First-principles data

Task: estimate the the study of doping limits (r2SCAN, against HSE06's band edges) result for brownmillerite Al2Ca2O5.
Answer: n-type doping limit below the conduction-band bottom 0.64 eV and p-type doping limit above the valence-band top 0.32 eV

Q: What does the study of doping limits (r2SCAN, against HSE06's band edges) give for ordered Mg0.25Cd0.5Zn0.25Se [I-4, No. 82]?
A: The n-type doping limit below the conduction-band bottom is -0.56 eV and the p-type doping limit above the valence-band top is 0.02 eV.

Task: estimate the the study of doping limits (r2SCAN+rVV10, against HSE06's band edges) result for realgar (As4S4) [P21/c].
Answer: n-type doping limit below the conduction-band bottom 0.25 eV

Q: What does the study of doping limits (r2SCAN, against HSE06's band edges) give for InBiO4 [Cmmm, No. 65]?
A: The n-type doping limit below the conduction-band bottom is -1.86 eV and the p-type doping limit above the valence-band top is 1.57 eV.

Task: estimate the the study of doping limits (r2SCAN, against HSE06's band edges) result for Hf7SiO16 [Pc, No. 7].
Answer: n-type doping limit below the conduction-band bottom 1.43 eV

Q: What does the study of doping limits (r2SCAN, against HSE06's band edges) give for SrGeSe2 [Pmc2_1, No. 26]?
A: The n-type doping limit below the conduction-band bottom is -0.065 eV and the p-type doping limit above the valence-band top is -0.05 eV.

Q: What does the study of doping limits (r2SCAN, against HSE06's band edges) give for BiVO4 [Pbcn]?
A: The n-type doping limit below the conduction-band bottom is 0.33 eV and the p-type doping limit above the valence-band top is 1.47 eV.

Task: estimate the the study of doping limits (r2SCAN, against HSE06's band edges) result for ordered Sn0.8Ge0.2Te0.8Se0.2 [R3m, No. 160].
Answer: n-type doping limit below the conduction-band bottom 0.624 eV and p-type doping limit above the valence-band top -0.56 eV

Task: estimate the the study of doping limits (r2SCAN+rVV10, against HSE06's band edges) result for HoTlTe2 [R-3m, No. 166].
Answer: n-type doping limit below the conduction-band bottom 0.40 eV and p-type doping limit above the valence-band top -1.13 eV

Task: estimate the the study of doping limits (r2SCAN, against HSE06's band edges) result for Bi2SiO5 [Cmc21].
Answer: n-type doping limit below the conduction-band bottom 0.69 eV

Task: estimate the the study of doping limits (r2SCAN, against HSE06's band edges) result for two-layer pseudowollastonite (CaSiO3).
Answer: n-type doping limit below the conduction-band bottom 0.89 eV and p-type doping limit above the valence-band top 1.15 eV

Task: estimate the the study of doping limits (r2SCAN+rVV10, against HSE06's band edges) result for ordered AgGaSe1.5S0.5 [C2, No. 5].
Answer: n-type doping limit below the conduction-band bottom 0.482 eV and p-type doping limit above the valence-band top -0.11 eV

Q: What does the study of doping limits (r2SCAN, against HSE06's band edges) give for ordered Ba0.5Ca0.5CO3 [P2_1/m, No. 11]?
A: The n-type doping limit below the conduction-band bottom is 2.14 eV.

Task: estimate the the study of doping limits (r2SCAN, against HSE06's band edges) result for spinel Ga2ZnO4 [Fd-3m, No. 227].
Answer: n-type doping limit below the conduction-band bottom -0.41 eV and p-type doping limit above the valence-band top 2.05 eV

Task: estimate the the study of doping limits (r2SCAN+rVV10, against HSE06's band edges) result for ordered Mg0.25Cd0.5Zn0.25Te [I-4, No. 82].
Answer: n-type doping limit below the conduction-band bottom 0.10 eV and p-type doping limit above the valence-band top -0.04 eV

Task: estimate the the study of doping limits (r2SCAN, against HSE06's band edges) result for La3YSc4O12 [Pm].
Answer: n-type doping limit below the conduction-band bottom 0.43 eV, p-type doping limit above the valence-band top 0.89 eV and lower doping limit 0.43 eV

Q: What does the study of doping limits (r2SCAN, against HSE06's band edges) give for MgInAlTe4 [I-4]?
A: The n-type doping limit below the conduction-band bottom is 0.52 eV and the p-type doping limit above the valence-band top is 0.81 eV.

Task: estimate the the study of doping limits (r2SCAN+rVV10, against HSE06's band edges) result for ordered GeTe0.8S0.2 [Imm2, No. 44].
Answer: n-type doping limit below the conduction-band bottom 1.025 eV

Task: estimate the the study of doping limits (r2SCAN+rVV10, against HSE06's band edges) result for AgInSeS [I212121].
Answer: n-type doping limit below the conduction-band bottom -0.11 eV, p-type doping limit above the valence-band top 0.12 eV and higher doping limit 0.12 eV

Task: estimate the the study of doping limits (r2SCAN, against HSE06's band edges) result for V2CaO6 [C2/m, No. 12].
Answer: n-type doping limit below the conduction-band bottom 0.44 eV and p-type doping limit above the valence-band top 1.96 eV

Task: estimate the the study of doping limits (r2SCAN, against HSE06's band edges) result for chalcopyrite ZnSiAs2 [I-42d].
Answer: n-type doping limit below the conduction-band bottom 0.431 eV and p-type doping limit above the valence-band top -0.37 eV

Task: estimate the the study of doping limits (r2SCAN, against HSE06's band edges) result for WTiRbO5F [Ima2, No. 46].
Answer: n-type doping limit below the conduction-band bottom 1.29 eV

Task: estimate the the study of doping limits (r2SCAN+rVV10, against HSE06's band edges) result for BiBa2SbO6 [R-3, No. 148].
Answer: n-type doping limit below the conduction-band bottom 0.98 eV and p-type doping limit above the valence-band top 0.07 eV

Task: estimate the the study of doping limits (r2SCAN, against HSE06's band edges) result for chalcopyrite InCuTe2.
Answer: n-type doping limit below the conduction-band bottom 0.22 eV, p-type doping limit above the valence-band top -0.31 eV and lower doping limit -0.31 eV

Task: estimate the the study of doping limits (r2SCAN, against HSE06's band edges) result for HfC2N4 [Pbcn, No. 60].
Answer: n-type doping limit below the conduction-band bottom 0.38 eV and p-type doping limit above the valence-band top 0.83 eV

Q: What does the study of doping limits (r2SCAN, against HSE06's band edges) give for BaSi6N8 [Imm2, No. 44]?
A: The n-type doping limit below the conduction-band bottom is -0.03 eV and the p-type doping limit above the valence-band top is 0.66 eV.

Task: estimate the the study of doping limits (r2SCAN, against HSE06's band edges) result for Ag2HgGeTe4 [I-4].
Answer: n-type doping limit below the conduction-band bottom -0.019 eV and p-type doping limit above the valence-band top -0.01 eV

Task: estimate the the study of doping limits (r2SCAN, against HSE06's band edges) result for AlNa3P2 [Ibam, No. 72].
Answer: n-type doping limit below the conduction-band bottom -0.06 eV and p-type doping limit above the valence-band top 0.30 eV

Q: What does the study of doping limits (r2SCAN, against HSE06's band edges) give for AgCaP [P-62m, No. 189]?
A: The n-type doping limit below the conduction-band bottom is -0.21 eV and the p-type doping limit above the valence-band top is -0.86 eV.

Task: estimate the the study of doping limits (r2SCAN, against HSE06's band edges) result for Sr2O2F2 [C2/m, No. 12].
Answer: n-type doping limit below the conduction-band bottom 3.33 eV, p-type doping limit above the valence-band top 0.17 eV and lower doping limit 0.17 eV

Task: estimate the the study of doping limits (r2SCAN+rVV10, against HSE06's band edges) result for SnSc2Te4 [C2/m, No. 12].
Answer: n-type doping limit below the conduction-band bottom 0.31 eV, p-type doping limit above the valence-band top -0.33 eV and lower doping limit -0.33 eV

Q: What does the study of doping limits (r2SCAN, against HSE06's band edges) give for InLaS3 [Pnma, No. 62]?
A: The n-type doping limit below the conduction-band bottom is 0.067 eV and the p-type doping limit above the valence-band top is 0.31 eV.